Simulation summary

Compound & Case & Method & Result \\
\hline
gaseous MoO2Cl2(PMe3) & - & PBE0-D3(BJ) & μ 7.50 D; HOMO level -7.75 eV; theoretical frontier orbital energy gap 4.89 eV; zero-point vibrational energy 326.0 kJ/mol; standard molar entropy at 298 K 489 J/(mol K); wavenumber of the strongest IR-active mode in the harmonic approximation 990 cm-1 \\
single gas-phase pair of neutral Ru and Cs atoms & μ < 0 if Cs is δ−, lowest-energy electronic solution found & scalar-relativistic r2SCAN & electric dipole moment at an internuclear distance of 0.8 Å 1.42 D; electric dipole moment at an internuclear distance of 0.9 Å -2.44 D; electric dipole moment at an internuclear distance of 1 Å 1.70 D; electric dipole moment at an internuclear distance of 1.1 Å 1.26 D; electric dipole moment at an internuclear distance of 1.2 Å 0.48 D; electric dipole moment at an internuclear distance of 1.3 Å -0.12 D \\
single gas-phase pair of neutral He and Rh atoms & μ < 0 if Rh is δ−, lowest-energy electronic solution found & scalar-relativistic r2SCAN & electric dipole moment at an internuclear distance of 0.7 Å 1.41 D; electric dipole moment at an internuclear distance of 0.8 Å 1.35 D; electric dipole moment at an internuclear distance of 0.9 Å 1.23 D; electric dipole moment at an internuclear distance of 1 Å 1.70 D; electric dipole moment at an internuclear distance of 1.1 Å 1.56 D; electric dipole moment at an internuclear distance of 1.2 Å 1.39 D \\
gaseous MgBr2 & name: magnesium dibromide & ωB97M-V without VV10//ωB97X-D3(BJ) & molecular dipole moment 0.00 D \\
single gas-phase pair of neutral Cu and Br atoms & μ < 0 if Br is δ−, lowest-energy electronic solution found & scalar-relativistic r2SCAN & electric dipole moment at an internuclear distance of 0.6 Å 0.89 D; electric dipole moment at an internuclear distance of 0.7 Å 0.77 D; electric dipole moment at an internuclear distance of 0.8 Å 1.66 D; electric dipole moment at an internuclear distance of 0.9 Å 0.55 D; electric dipole moment at an internuclear distance of 1 Å -0.44 D; electric dipole moment at an internuclear distance of 1.1 Å -1.24 D \\
gaseous MoCl4(NCMe)2 & NCMe: acetonitrile & PBE0-D3(BJ) & μ 0.08 D; HOMO level -6.38 eV; theoretical frontier orbital energy gap 2.90 eV; zero-point vibrational energy 261.7 kJ/mol; standard molar entropy at 298 K 570 J/(mol K); wavenumber of the strongest IR-active mode in the harmonic approximation 365 cm-1 \\
gaseous Ge(allyl)Me3 & name: (allyl)trimethylgermane & ωB97M-V without VV10//ωB97X-D3(BJ) & molecular dipole moment 0.66 D \\
single gas-phase pair of neutral Co and Cu atoms & μ < 0 if Cu is δ−, lowest-energy electronic solution found & scalar-relativistic r2SCAN & electric dipole moment at an internuclear distance of 1.2 Å -2.09 D; electric dipole moment at an internuclear distance of 1.3 Å -1.13 D; electric dipole moment at an internuclear distance of 1.4 Å -1.20 D; electric dipole moment at an internuclear distance of 1.5 Å -1.08 D; electric dipole moment at an internuclear distance of 1.6 Å -0.97 D; electric dipole moment at an internuclear distance of 1.8 Å -0.85 D \\